First-principles data

| crystal | system | method | remark | log10 of the uptake rate on Ru(0001) over that on SiOCH (150 °C) | log10 of the uptake rate on Ru(0001) over that on SiOCH (250 °C) | log10 of the uptake rate on Ru(0001) over that on SiOCH (350 °C) |
|---|---|---|---|---|---|---|
| bare Ru(0001) versus methylated amorphous SiO2 (SiOCH model) with 2.8 Si-CH3 per nm² and 1.4 OH per nm² | initial uptake of tricarbonyl(2,3-dimethylbutadiene)ruthenium after the inhibitor acetic acid (100 Pa; a full layer wherever it stays), precursor at 10 Pa | transition-state theory on optB88-vdW//r2SCAN+rVV10 (no better than guessing on published processes) | r2SCAN+rVV10 missed its lab check on sticking probabilities; first steps on ideal surfaces, not a film's selectivity; one patch of a glass that a learned potential made; the slab may have a lower form; this approach missed its lab check on selectivity; uptake on Ru(0001) is rough; uptake on SiOCH may be too high | -12.4 | -10.2 | -8.8 |